crystal	case	method	remark	P···O separation of the attacked centre and the leaving atom [Å]	separation between the P under attack and the incoming molecule's S [Å]	S–H distance (S from the molecule, H the transferred atom) [Å]	O···H distance (leaving atom to transferred atom) [Å]
B/P co-doped amorphous silica (3 B and 2 P per 14 Si, Si28B6P4O75 supercell)	reaction P-O + H2S → P-SH + H-O of one molecule with one P-O bond, activated complex at one representative 1.56 Å bond, target P linked to 4 O, leaving-group O linked to 1 P and 1 Si at 134° to that bond	r2SCAN+rVV10	the glass is a bond-switching model; other bonds change too; the highest of 2 saddles; a higher saddle may lie on the way	1.52	3.03	3.98	3.10